{"compound": "baddeleyite (ZrO2)", "system": "vanadium-on-zirconium substitution, charge -2, spin 3/2, about C1 symmetry, nucleus: V with 6 O at 2.05 to 2.30 Å, part of the defect and with the most spin", "method": "PBEsol on HSE06 geometries", "remark": "transition-metal guests' couplings missed their lab check; the orbital term is left out, and may be large", "isotropic hyperfine constant a_iso of vanadium-51 [MHz]": -116, "dipolar ⁵¹V hyperfine coupling T (A∥ = a_iso + 2T) [MHz]": 5.08}